When NiSi (Pnma) is measured, the linear thermal expansion coefficient is 12 10⁻⁶/K (approximate average for polycrystalline thin film). Calculations on B20 NiSi (P213) with PBEsol, fully quasi-harmonic yield a full-QHA αV/3 at room temperature (PBEsol) of 13.7 ppm/°C.
With PBEsol, we obtain for Ir2P2Sc (P-3m1, #164) a full-QHA αV/3 at room temperature (PBEsol) of 8.4 ppm/°C, a proportion of the expansion from γ > 0 modes offset by γ < 0 modes at room temperature in PBEsol of 0.0 % and a magnitude of the PBEsol mean coefficient of linear thermal expansion αL at room temperature of 8.0 ppm/°C.
Calculations on Hf6PtAl2 (P-62m) with PBEsol yield a full-QHA αV/3 at room temperature (PBEsol) of 10.4 ppm/°C and an absolute value of the thermal pressure coefficient at room temperature (PBEsol) of 3.67 MPa/K.
When Si2Ti (orthorhombic, Fddd) is measured, the linear thermal expansion coefficient is 10.4 10⁻⁶/K. Calculations on C40 Si2Ti with PBEsol, fully quasi-harmonic yield a full-QHA αV/3 at room temperature (PBEsol) of 9.6 ppm/°C.
Calculations on B2GeMg2Rh5 (P4/mbm, #127) with PBEsol yield a full-QHA αV/3 at room temperature (PBEsol) of 9.8 ppm/°C and a proportion of the expansion from γ > 0 modes offset by γ < 0 modes at room temperature in PBEsol of 0.0 %.
With PBEsol, we obtain for Ag3CuDyMg5 (R3m, #160) a full-QHA αV/3 at room temperature (PBEsol) of 23.3 ppm/°C, a proportion of the expansion from γ > 0 modes offset by γ < 0 modes at room temperature in PBEsol of 0.0 % and a mean linear CTE mismatch vs 21 × 10⁻⁶/K at room temperature (PBEsol) of 0.4 ppm/°C.
Calculations on H3Ni2 (P-3m1, #164) with PBEsol yield a full-QHA αV/3 at room temperature (PBEsol) of 27.4 ppm/°C and a proportion of the expansion from γ > 0 modes offset by γ < 0 modes at room temperature in PBEsol of 0.0 %.
Calculations on Al8Cu4Y (I4/mmm, #139) with PBEsol yield a full-QHA αV/3 at room temperature (PBEsol) of 16.1 ppm/°C, a proportion of the expansion from γ > 0 modes offset by γ < 0 modes at room temperature in PBEsol of 0.0 % and a PBEsol Bα² (bulk modulus B at 0 K, mean linear CTE α at room temperature) of 23.9 J/(m³ K²).
Calculations on BiCEr2 (P63/mmc, #194) with PBEsol yield a full-QHA αV/3 at room temperature (PBEsol) of 14.9 ppm/°C and a fraction of the positive contribution to thermal expansion canceled by modes with negative Grüneisen parameters at room temperature (PBEsol) of 0.0 %.
With PBEsol, we obtain for La4Pb3 (I-43d, #220) a full-QHA αV/3 at room temperature (PBEsol) of 11.3 ppm/°C and a fraction of the positive contribution to thermal expansion canceled by modes with negative Grüneisen parameters at room temperature (PBEsol) of 0.0 %.
With PBEsol, we obtain for Ga6P8YZn2 (R-3m, #166) a full-QHA αV/3 at room temperature (PBEsol) of 6.3 ppm/°C and a proportion of the expansion from γ > 0 modes offset by γ < 0 modes at room temperature in PBEsol of 18 %.
Calculations on Ag2AuY2 (I4/mmm, #139) with PBEsol yield a full-QHA αV/3 at room temperature (PBEsol) of 15.7 ppm/°C, a proportion of the expansion from γ > 0 modes offset by γ < 0 modes at room temperature in PBEsol of 5 % and a mean linear CTE mismatch vs 21 × 10⁻⁶/K at room temperature (PBEsol) of 6.9 ppm/°C.